First-principles data

Crystal, Case, Functional, Remark, Isotropic hyperfine coupling constant of ¹⁷⁷Hf [MHz], Axial hyperfine constant b of hafnium-177 with A∥ = a + 2b [MHz]
baddeleyite-type HfO₂, "N-Al pair (NO–AlHf), charge +3, spin 1/2, on the O site with 3 Hf at a mean 2.08 Å, about C1 symmetry, nucleus: Hf with 6 O at 2.00 to 2.24 Å and 1 N at 2.84 Å, 2.84 Å from the atom with the most spin", DFT-HSE06, the isotropic part lacks core polarization, -2.44, 1.76